Crystal	Symmetry	System	Method	Remark	Specific surface energy [J m⁻²]
ScAgF4	P21/c	(010) surface, 12.9 Å film	HSE06	-	0.44
tetragonal Fe4Co3Pd	I4/mmm, #139	(100) surface, 9.6-Å-thick slab	PBEsol	-	2.55
monoclinic Ag3Al7	C2/m, #12	(110) surface, 8.7-Å-thick slab	HSE06	doubtful: it includes the strain energy of another functional's geometry	0.84
tetragonal NbIr2	I41/amd, #141	(001) surface, 12.0-Å-thick slab	LDA (VWN)	doubtful: it includes the strain energy of another functional's geometry	3.33
tetragonal Rh2PtIn	I4/mmm, #139	(100) surface, 8.0-Å-thick slab	r2SCAN	-	1.75
orthorhombic Hf2AlSi2	Immm, #71	(100) surface, 3.8-Å-thick slab	HSE06	doubtful: it includes the strain energy of another functional's geometry	1.81
Ca2BiSb	R3m	(11-20) surface, 4.9 Å film	LDA	doubtful: it includes the strain energy of another functional's geometry	0.70
cubic NiSeS	P213, #198	(001) surface, 11.3-Å-thick slab	r2SCAN+rVV10	doubtful: it includes the strain energy of another functional's geometry	0.53